Calculated properties

monoclinic Cu2Sc2Ge4O13 in P2_1/m by r2SCAN+U → largest atomic moment 0.72 μB, magnetisation 0.00 T, lead of parallel spins over the best other order -13 meV per magnetic atom
orthorhombic Cs2VO3 in Cmcm by r2SCAN+U → largest atomic moment 0.66 μB, magnetisation 0.00 T, lead of parallel spins over the best other order -87 meV per magnetic atom
trigonal CuCrTe2 in P-3m1 by r²SCAN (remark: the magnetic order is undecided) → largest atomic moment 3.39 μB, magnetisation 0.00 T, size of the spin polarisation at Fermi level 0.00 %, lead of parallel spins over the best other order -2 meV per magnetic atom
tetragonal Fe2WO6 in P4_2/mnm by r2SCAN+U → largest atomic moment 3.99 μB, magnetisation 0.00 T, lead of parallel spins over the best other order -96 meV per magnetic atom